First-principles data

AgZn2GaSe4 (space group I-42m) by WC -> computed smallest valence-to-conduction band gap at the same k-point 0.636 eV
AgBC4N4 (space group P-43m), ε_[111] = +2.25%, uniaxial by r2SCAN -> lowest zone-center optical phonon frequency (negative if imaginary) 37.16 cm-1, average electronic part of the relative permittivity 2.432, direction-averaged n(0) 1.560, birefringence n∥ − n⊥ relative to the optic axis 0.019
MgRuPdIn (space group F-43m), -1.6% biaxial strain in the (111) plane by HSE06 -> cell volume per atom 15.5 Å^3/atom
SnPb5Te6 (space group C2/m), ε_biax = +0.75% in the (100) plane by HSE06 -> computed band gap 0.89 eV
KCsBrI (space group R3m), ε_[0001] = +2%, uniaxial by PBEsol (remark: without LO-TO splitting) -> highest-frequency Γ mode without LO–TO splitting 111 cm-1
Cu2InGaSe2Te2 (space group C2), -3% biaxial strain in the (001) plane by r2SCAN+rVV10 -> strain energy 15.91 meV atom⁻¹, mean in-plane stress σ∥ (positive = tensile) -3.354 GPa
Au2Sr (space group Fd-3m) by SevenNet-l3i5 (machine-learned potential) -> Hill shear modulus 13.49 GPa, Young's modulus (Voigt–Reuss–Hill average) 37.85 GPa, elastic tensor component C11 80.35 GPa, elastic tensor component C12 57.22 GPa, elastic tensor component C44 14.95 GPa, Poisson's ratio (Hill) 0.403
In3AlAs4 (space group R3m) by HSE06 (remark: without LO-TO splitting) -> highest-frequency Γ mode without LO–TO splitting 361 cm-1
In2BiRbI6 (space group R3) by HISS -> lowest zone-center optical phonon frequency (negative if imaginary) 23.19 cm-1
InLa2Ge (space group P4/mmm) by PBEsol (remark: without LO-TO splitting) -> highest-frequency Γ mode without LO–TO splitting 154 cm-1
Zn3Te2O (space group Cmc2_1) by r2SCAN -> density 6.035 g/cm³, mean NN distance 2.215 Å, cell parameter a 12.04 Å, lattice constant b 6.668 Å, lattice constant c 6.409 Å, mean bond length at the O site for 4-fold coordination 2.015 Å
GaAu2Y3 (space group P4/mmm) by HSE06 -> cell volume per atom 23.2 Å^3/atom
AlGaBaS4 (space group P4/nbm) by PBEsol -> hole effective mass (harmonic mean over directions) 0.688 m_0, Hill shear modulus 19.00 GPa, Young's modulus (Voigt–Reuss–Hill average) 48.24 GPa, elastic tensor component C11 59.36 GPa, elastic tensor component C12 17.46 GPa, elastic tensor component C13 17.27 GPa
AuCa2B (space group R3m) by PBEsol -> phonon contribution to the basal-plane electrical resistivity at 300 K 22.71 μΩ-cm, c-axis ρe-ph at 300 K 64.61 μΩ-cm, e-ph coupling constant 0.399, electronic mean free path at T = 300 K 6.383 nm
ZnCdMg2O4 (space group Pmmm) by r2SCAN -> density 5.732 g/cm³, mean NN distance 2.132 Å, cell parameter a 3.071 Å, lattice constant b 4.414 Å, lattice constant c 6.207 Å, mean distance d_avg of the 4 nearest atoms from the Cd site 2.248 Å
Ru2Nb3HfN6 (space group P3m1) by HSE06 -> computed band gap 0.00 eV